Calculated properties

We ran PBEsol on a Fe-on-B substitution in Mg3BN3 (P4/mmm) (1 in 8) and found that its net μ_spin per cell is 1 Bohr magnetons.
When an In-on-Si substitution in Sr3Fe3Si2NbO14 (P321) (1 in 6) is calculated with r2SCAN0 (remark: not the ground state), the net μ_spin per cell is 44 Bohr magnetons and the maximum site-projected spin moment is 4.218 Bohr magnetons.